{"compound": "amorphous P10Te64Se26", "method": "r2SCAN+rVV10", "remark": "a learned potential made the glass", "mass per unit volume [g/cm3]": 5.153, "elastic modulus [GPa]": 17.4, "average coordination number Z": 2.23, "average bond length d_avg [angstrom]": 2.636, "formation energy relative to the pure elements [eV/atom]": 0.0993}